Simulation summary

DFT-r2SCAN predicts that HgGa3Ti4 (#139) has a calculated density of 7.711 g/cm3, a mean NN distance of 2.839 angstrom, a lattice parameter a of 5.679 angstrom, a c of 8.029 angstrom and an average of the 12 shortest interatomic distances from the Ga site of 2.839 angstrom. DFT-r2SCAN predicts that TlPbCsCl6 (#149) has a V/N of 38.1 Å3/atom. optB88-vdW predicts that Ti8Si5C (I-4) (remark: doubtful: it includes the strain energy of another functional's geometry) has a formation energy from the elements of -0.59 eV/atom. DFT-PBEsol gives B2Al4P3As3 (#156) a V/N of 18.5 Å3/atom. DFT-PBEsol gives Ti2TaN3 (#155) (remark: without LO-TO splitting) a highest phonon wavenumber at q = 0 (without LO–TO splitting) of 586 cm⁻¹. optB86b-vdW gives Ta4ZrHf3N4 (#107) a near-Fermi-level density of states (DOS, window half-width ≈ 0.4 eV) of 0.456 states/eV per atom. DFT (LDA) predicts that sanmartinite (zinc tungstate) (uniaxially strained by -1.2% along [001]) has a strain-induced change in total energy of 1.072 meV atom⁻¹ and a σ (uniaxial, tension positive) of -2.645 GPa. WC gives Ag2Mg2RbKTe4 (#21) a theoretical Eg of 1.32 eV. DFT-PBEsol gives Rb2MnCl4Br2 (I4/mmm) a theoretical Eg of 0.78 eV. PBEsol+SOC predicts that Ir2Zr (#65) (in the unit cell of TiIr2) has a near-Fermi-level density of states (DOS, window half-width ≈ 0.2 eV) of 0.543 states/eV per atom. DFT (LDA) predicts that MgAlAsO (Pca21) has a theoretical Eg of 1.23 eV. optPBE-vdW gives PdBaSb2 (#63) a theoretical Eg of 0.00 eV. DFT (LDA) gives CaMgZn2Al (I-4m2) a near-Fermi-level density of states (DOS, window half-width ≈ 0.2 eV) of 0.501 states/eV per atom. DFT-HSE06 gives PbCdSnS3 (P3m1) (+1.5% biaxial strain in the (0001) plane) (remark: without LO-TO splitting) a highest phonon wavenumber at q = 0 (without LO–TO splitting) of 244 cm⁻¹. DFT-HSE06 gives SnPtRh2 (#123) a near-Fermi-level density of states (DOS, window half-width ≈ 0.2 eV) of 0.489 states/eV per atom and an avg. Fermi velocity vF of 4.999 10⁵ m/s. rev-vdW-DF2 gives H6S2IBr (#160) (remark: doubtful) a directionally averaged hole effective mass (harmonic mean) of 0.902 m₀.